Simulation summary

Crystal  Space group  System  Functional  Remark  Result
monoclinic HfO2  P2_1/c, monoclinic  Hf-site Nb (NbHf), in its lowest form at each charge  HSE  the supercell may bias an open shell's anisotropy; not checked against measurements  change in formation energy per unit tensile biaxial strain in the (001) plane for charge state -1 with the Fermi level at the valence band maximum -60 meV/%; strain coefficient of the formation energy for uniaxial stress along [100], tension positive, charge state q = -1, EF = VBM -55 meV/%
corundum (Al2O3)  -  O-site N neighboring Al-site Zr (NO–ZrAl), in its lowest form at each charge  DD-r2SCAN  the supercell may bias an open shell's anisotropy; not checked against measurements  change in formation energy per unit tensile biaxial strain in the (001) plane for charge state +1 with the Fermi level at the valence band maximum -301 meV/%; rate of change of the formation energy with uniaxial-stress tensile strain along [100], q = +1, Fermi energy at the valence band edge, lowest value over orientations -126 meV/%; formation energy change per unit tensile strain under [100] uniaxial stress, highest value over orientations, q = +1, EF at the valence band maximum -94 meV/%